Computed values

| Formula | System | Functional | Remark | Shortest bond from adsorbate S to surface Zr [Å] |
|---|---|---|---|---|
| H2S on the bare ZrN(100) surface | molecularly adsorbed at 0.73 per nm² | rev-vdW-DF2 | the program warned about an electronic state; at best metastable, as a reacted form is lower in r2SCAN+rVV10 | 2.83 |
| EtSH adsorbed on fluorinated monoclinic ZrO2(-111), with 18.0 F per nm² | molecularly adsorbed at 0.75 per nm² | r2SCAN+rVV10 | the surface is metastable, as it has a lower form; a bond of the surface opens | 2.93 |